{"compound": "Ca2O3Sc", "space_group": "C2/m", "method": "r²SCAN, for the best-conducting or the mean polarisation", "energy of the first plasmon for the polarisation of highest conductivity or averaged over polarisations [eV]": 2.37}
{"compound": "Al2Pt2Sr", "space_group": "I4/mmm", "method": "r²SCAN, for the best-conducting or the mean polarisation", "energy of the first plasmon for the polarisation of highest conductivity or averaged over polarisations [eV]": 13.33}